| Crystal | Symmetry | System | Functional | Mean distance from O to 3 W neighbours (for the defect's O) [Å] | Mean distance from P to 3 W neighbours (for the defect's P) [Å] |
|---|---|---|---|---|---|
| 2H-WSe2 | P63/mmc | O on Se's site next to P on Se's site, 2H polytype, at the measured lattice, charge 0, C1 symmetry | HSE06 | 2.056 | 2.404 |